DFT results

rev-vdW-DF2 run on MoCl4 adsorbed on the Mo(321) surface (remark: some starts fell apart, so it may be short-lived) finished: shortest adsorbate-surface Mo-Mo bond length = 2.44 Å, shortest Cl–Mo bond length between adsorbate and surface = 2.49 Å, d_max(Mo-Cl) within the adsorbate = 2.60 Å